polar o-ZrO2 co-doped on the cation sublattice with Ba (3.12%) and Nb (6.25%), zero stress, single Zr29Nb2BaO64 SQS cell, homogeneous polarization switching with polar and spacer layers interchanged | GGA-PBEsol (remark: not checked against measurements) | energy of the polarization-reversed state with respect to the starting state, for a fixed dopant arrangement -0.6 meV per formula unit | spontaneous polarisation along c, taken as half the switched charge 54.1 μC/cm²
ZrO2 in non-crystalline form, reaction Zr-O + CH3OH → Zr-OCH3 + H-O of one molecule with one Zr-O bond, at a typical 2.13 Å bond making Zr–O–Zr angles of 110° and 143°, target Zr bonded to 6 O, leaving O to 3 Zr | PBE0-D3(BJ) on r²SCAN+rVV10 geometries (remark: a learned potential made the glass; the molecule splits at another bond first; the attacked bond doesn't fully break) | calculated Γ-point electronic gap of the cell in the reaction's final state 5.87 eV
strontium-doped Hf0.5Zr0.5O2 in the polar Pca2_1 phase, Sr on 3.12% of cation sites with compensating V_O on 1.56% of O sites, (111) layer under equibiaxial strain of +3%, one Zr16Hf15SrO63 special quasi-random cell, domain-wall-free switching through Pbcm with oxygen displaced across the cation layers | HSE06 on r²SCAN+rVV10 geometries (remark: not checked against measurements) | transition-state energy for polarization switching, relative to the initial polar state 184.6 meV per formula unit
W substituted on the Co site at the CoSi2 (fluorite) Σ5 (310)[001] symmetric tilt boundary, areal solute density 1.12 atoms/nm² | r²SCAN (remark: a lower structure may exist; a lower, rearranged form isn't counted) | minimum W-Si distance 2.48 Å | minimum W-Co distance 2.77 Å | W solute Bader net charge 0.35 e | solute-induced expansion normal to the boundary (relative to the clean boundary) 0.01 Å
β-phase Si3N4 (0001) surface with areal densities of 6.0 OH/nm² and 6.0 NH/nm², band of the N-H stretch of hydrogen-bonded NH bonded to two Si (2 modes per cell) at the reacting site before the step O-H* + HfCl4 → O-HfCl3* + HCl, in-plane cell area of 1.5 nm² | HSE06-D3(BJ) (remark: such values missed their lab check in r2SCAN+rVV10) | intensity-weighted ⟨ν̃_harm⟩ 3459 1/cm
AlN, Li–H complex (Li(Al)–H(i)), q = -1 | r²SCAN | atoms-in-molecules (AIM) charge of one nitrogen atom 1.9 Å from the defect's center -2.03 e | 3-atom average of the N net atomic charge (Bader) at 2.1 Å from the defect center -2.35 e | 3-atom average of the Al net atomic charge (Bader) at 3.0 Å from the defect center 2.40 e | 5-atom average of the Al net atomic charge (Bader) at 3.1 Å from the defect center 2.40 e | atoms-in-molecules (AIM) charge of one nitrogen atom 3.2 Å from the defect's center -2.41 e | 3-atom average of the Al net atomic charge (Bader) at 3.2 Å from the defect center 2.39 e
ZnInGaO4 (space group R3m), Mn on Ga's site, ordered model, neutral, 4 unpaired electrons, 1e20 defects/cm³, averaged over directions | HSE06 (partly with r²SCAN force constants) + T-matrix and Boltzmann transport (remark: the same calculation in r2SCAN missed its lab check; leaves out scattering by the defect's spin or reorientation; the real, disordered material conducts heat much less well; probably a little high, from the phonon mesh) | lattice thermal conductivity reduction at 300 K 2.5 % | extra thermal resistivity at T = 300 K 1.0 m K/kW
Sn (space group I41/amd), white-tin-type structure, in tension along [100], other stresses relaxed | GGA-PBEsol (remark: so low a stress is rough, and there may be a later peak) | true stress σ at a tensile strain of 1% 0.25 GPa | true stress σ at a tensile strain of 1.38% 0.28 GPa | true stress σ at a tensile strain of 1.75% 0.32 GPa | true stress σ at a tensile strain of 2.1% 0.37 GPa | true stress σ at a tensile strain of 2.5% 0.53 GPa
TiO2(110) (rutile, clean surface), surface Ti atom (bonded to 5 O, and to C of the adsorbate; 0.9 Å below the adsorbate-free surface's top heavy atom) beside the adsorbed product of the step AlMe3 → AlMe2* + Me*, θ = 0.87 nm⁻² | PBEsol ΔSCF on r²SCAN+rVV10 geometries (remark: its lab check passed, but had no case like this; the product may have lower forms; less sure, as electrons probably drifted into a level that the hole pulls down; less sure for a transition metal in a compound) | ΔBE(Ti 2p3/2) vs. the substrate peak -0.22 eV
Si(100)-(2×1), with one Br on each dimer atom, one impact of a neutral 25 eV Cl atom, incident along the normal, aimed at a point 0.1 Å from the highest Si atom, on a line that passes 0.77 Å from Br 2.1 Å above the top and 0.10 Å from Si at the top, slab at 0 K, depths below the host's highest atom, negative above it | r²SCAN molecular dynamics (remark: one trajectory, not a mean) | slab KE at t = 180 fs 5.87 eV | slab KE at t = 600 fs 4.98 eV
GaN, Ca–Li complex (Ca(Ga)–Li(Ga)), charge -2, spin 1/2, about Cs symmetry, nucleus: Ga with 4 N at 1.92 to 1.96 Å, 4.65 Å from the atom with the most spin, mean of 2 alike | r²SCAN on HSE06 geometries (remark: the isotropic part lacks core polarization; in a test radical the isotropic part was over 25% off the all-electron value) | ⁶⁹Ga isotropic hyperfine coupling 1.66 MHz | b(⁶⁹Ga) (axial hf term, A∥ = a + 2b) 1.91 MHz
clean monoclinic HfO2(-111) surface, band of the skeletal bend at Si bonded to two C, N and O (mixed with the skeletal bend at Hf bonded to N and six O; the lower in wavenumber of 2 such; one mode per cell) at the reacting site after the step SiMe2(NMe2)2 → SiMe2(NMe2)* + NMe2*, in-plane cell area of 1.3 nm² | GGA-PBEsol (remark: such values missed their lab check in r2SCAN+rVV10; the product may have lower forms; less sure, as it couples to atoms that were held) | ω_harm 357 1/cm
unsupported w-GaN(10-10) film (P6_3mc, 6 cation layers), 1 Y_Ga in a bare 2×1 cell of 33 Å², dopants in the first subsurface cation layer | r²SCAN+rVV10 (remark: not checked against measurements; the k-mesh can miss a band edge) | ionization energy of the surface near the dopants 5.38 eV | E_vac − E_VBM at the far surface 5.94 eV | dopant-side electron affinity 3.58 eV | electron affinity of the far surface 4.14 eV | calculated bandgap (counting any surface states) 1.8 eV
reaction Cu(P(CH3)3)(acac)* → Cu(CH3C(O)CHC(CH2)O)(P(CH3)3)* + H* on Al-terminated θ-CuAl2(001) precovered with 21.9 Cu per nm², 1.83 nm² cell, acac: acetylacetonate | optB88-vdW//rev-vdW-DF2 (remark: the same calculation in rev-vdW-DF2 missed its lab check on clean surfaces' barriers; the surface itself rearranges; counts from the reactant's rearranged layer; the top may be too high, as its layer is in a higher form than the reactant's; the layer is metastable) | transition-state energy relative to the gas-phase reactant -1.86 eV
Al2O3(1-102) (α phase, hydroxylated, terminal OH: 4.1 nm⁻², bridging OH: 4.1 nm⁻²), surface Al atom (bonded to 4 O, and to O of the adsorbate; 0.7 Å below the adsorbate-free surface's top heavy atom) beside intact adsorbed acetic acid, θ = 0.82 nm⁻² | HSE06 ΔSCF on r²SCAN+rVV10 geometries (remark: a bond of the surface opens) | ΔBE(Al 2p3/2) vs. the substrate peak 0.80 eV
cubic Y2O3 (space group Ia-3), N on O's site next to N on O's site, charge +3, spin 1/2, about C1 symmetry, nucleus: N with 1 N at 1.18 Å and 3 Y at 2.42 to 2.78 Å, part of the defect, 1.18 Å from the atom with the most spin | HSE | smallest-magnitude principal value of the ¹⁴N hyperfine tensor -15.4 MHz | principal component of A(¹⁴N) with the second-largest magnitude -16.2 MHz | largest-magnitude principal value of the ¹⁴N hyperfine tensor 55.1 MHz | core-polarization contribution to the ¹⁴N isotropic hyperfine coupling constant -22.6 MHz
F(ads) on NbSi2(10-12) (Si termination, Cl precoverage 5.2 nm⁻²), in-plane cell area 1.53 nm² | RPBE//rev-vdW-DF2 (remark: the same calculation in rev-vdW-DF2 missed its lab check on clean surfaces) | adsorbate binding energy (negative = attractive) -4.87 eV | shift in adsorption energy vs. the clean surface (positive if weaker) -0.23 eV
cubic BN, C–Mg complex (C(N)–Mg(B)), charge +1, spin 1/2, about C1 symmetry, nucleus: N with 3 B at 1.52 to 1.53 Å and 1 Mg at 1.93 Å, with the most spin | DD-PBE0 on HSE06 geometries (remark: probably depends on the cell's size) | ¹⁴N isotropic hyperfine coupling constant 14.8 MHz | axial part b of the ¹⁴N hyperfine interaction (A∥ = a_iso + 2b) 21.0 MHz | e²Qq/h (¹⁴N) 0.74 MHz | site spin magnetisation (Voronoi-cell integration) 0.369 electrons
SiO2(101) surface (α-cristobalite) bearing 4.9 OH/nm² as single silanols, reaction O-SiMe2Cl* + O3 → O-SiMeCl(OOOMe)* (oxidant's insertion; following O-H* + SiMe2Cl2 → O-SiMe2Cl* + HCl; the grafted Si is bonded to one O of the surface), A = 1.63 nm² per surface cell | r²SCAN+rVV10 | new Si-O bond length in the product 1.66 Å | new C-O bond length in the product 1.43 Å
polar o-HfO2 co-doped on the cation sublattice with Ca (6.25%) and W (6.25%), no applied stress, one quasirandom Hf28Ca2W2O64 supercell, single-domain homogeneous reversal, Pbcm-mediated, O crossing from one side of the cation planes to the other | GGA-PBEsol (remark: not checked against measurements) | transition-state energy for polarization switching, relative to the initial polar state 152.5 meV per formula unit | energy of the polarization-reversed state with respect to the starting state, for a fixed dopant arrangement 0.6 meV per formula unit | spontaneous polarisation along c, taken as half the switched charge 68.1 μC/cm²
gas-phase reaction Pt(CH2CHCH2)2 + CH3SH → Pt(CH2CHCH2)(CH3S) + CH3CHCH2 | ωB97M-V//ωB97X-D3(BJ) | quantum tunnelling correction factor at 100 °C from the Eckart model for the highest transition state 2.4 | quantum tunnelling correction factor at 200 °C from the Eckart model for the highest transition state 1.8 | quantum tunnelling correction factor at 300 °C from the Eckart model for the highest transition state 1.5 | quantum tunnelling correction factor at 400 °C from the Eckart model for the highest transition state 1.4
Sn_Ga + F near the interface of amorphous HfO2 on amorphous InGaZnO4, 2.9 Å into the a-InGaZnO4 from interface 1 | HSE (remark: one site in one model; its depth differs with its charge) | net spin moment of the cell at charge 0 0.00 μB
4H-SiC slab with a bare (11-20) face, Cl atom (in Cl3Si; bonded to Si, and to Si of the surface) of reacted SiCl4 (split into Cl3Si (on C and Si) and Cl (on Si)), θ = 0.93 nm⁻² | r²SCAN ΔSCF on r²SCAN+rVV10 geometries (remark: not checked against measurements; other products may be lower) | Cl 2p3/2 binding energy shift relative to Cl bonded to Si in gas-phase SiCl4 -0.61 eV | Cl 2p3/2 CLS in the initial-state approximation, relative to Cl bonded to Si in isolated SiCl4 molecules 1.42 eV | final-state component ΔE_final of the Cl 2p3/2 shift from Cl bonded to Si in SiCl4 gas -2.03 eV
gas-phase reaction BHBr2 + H2 → BH2Br + HBr | PW6B95-D3(BJ)//ωB97X-D3(BJ) (remark: the same calculation in ωB97M-V missed its lab check on activation energies) | activation enthalpy at 298 K relative to the separated reactants on the singlet surface 113.6 kJ mol⁻¹